Calculated properties

Task: estimate the PBE result for CrMnS2 (space group Imm2).
Answer: mean atomic volume 16 Å3/atom

Q: What does PBEsol give for InAlO3 (space group R-3c)?
A: The frequency of the lowest Γ-point optical mode (negative values denote imaginary frequencies) is -139.0 1/cm.